Simulation summary

- Al2GeS (space group I-42d, No. 122): DFT-PBEsol volume 22 Å3/atom
- Ca2ZnSn (space group P4/mmm, No. 123): DFT (LDA) volume 24 Å3/atom
- Fe2Co2Al (space group R-3m): PET-OMat-S (machine-learned potential) volume 12 Å3/atom
- InPSnS (space group R3m, No. 160): DFT-PBEsol volume 25 Å3/atom
- Cs2SiS3 (space group C2/m, No. 12), -2.25% strain applied along the [010] axis: r²SCAN+D4 volume 33 Å3/atom
- Hg4SSe2Te (space group Cmmm): DFT (r2SCAN) volume 24 Å3/atom
- HgPbF6 (space group R-3, No. 148): DFT (LDA) (remark: doubtful: it relaxed to a cell whose proportions differ from the given one's by over 8%) volume 14 Å3/atom
- SrCu2O3 (space group Cmmm, No. 65): vdW-DF3-opt1 volume 13 Å3/atom
- Cu2ZnGeSe2STe (space group P1, No. 1): DFT-PBEsol volume 22 Å3/atom
- ZnPbSn2S2Se2 (space group P2/m): PET-OMAD-S (machine-learned potential) volume 24 Å3/atom
- Nb5In (space group P-62m): DFT (r2SCAN) volume 19 Å3/atom
- ordered LaIn0.5Ga1.5Al2 (space group Amm2, No. 38): MACE-MPA-0 (machine-learned potential) volume 21 Å3/atom
- Ti2Pt3 (space group C2/m, No. 12): hybrid DFT (HSE06) volume 15 Å3/atom
- NbV2C2 (space group R-3m, No. 166): MACE-MPA-0 (machine-learned potential) volume 11 Å3/atom
- Sr2AgAuO4 (space group C2/m, No. 12), biaxial ε∥ = +0.5%, (100) plane: PBEsol+D3(BJ) volume 15 Å3/atom
- YPd2In (space group P6_3/mmc, No. 194), pressurized to 9 GPa: hybrid DFT (HSE06) volume 19 Å3/atom
- Pt2Cu3 (space group R-3m, No. 166), biaxial ε∥ = +1.2%, (0001) plane: DFT-PBEsol volume 13 Å3/atom
- Hf2InN (space group R-3m, No. 166): rVV10 volume 17 Å3/atom
- GaY4N5 (space group Imm2, No. 44): DFT (r2SCAN) volume 17 Å3/atom
- Sb2O2Se (space group I4/mmm, No. 139): DFT-PBEsol volume 17 Å3/atom
- B2NP (space group P3m1), +1% biaxial strain in the (10-10) plane: GFN1-xTB (tight binding) volume 9 Å3/atom
- TaIrCu4 (space group F-43m): DFT (r2SCAN) volume 13 Å3/atom
- Zr2N2O (space group I4/mmm, No. 139): DFT-PBEsol (remark: doubtful: two programs disagree under PBEsol) volume 18 Å3/atom
- Cs2RbBi3Te2SSe3 (space group P1): PET-OMat-S (machine-learned potential) volume 36 Å3/atom